Computed values

Calculations on Si at an interstitial site in magnesium zinc selenide (MgZn$_{7}$Se$_{8}$) [F$\bar{4}$3m] (an ordered alloy) with hybrid DFT (HSE06) yield a minimum Si–Se interatomic distance in charge state +2 of 2.55 Å and a minimum Si–Zn interatomic distance in charge state 0 of 2.27 Å.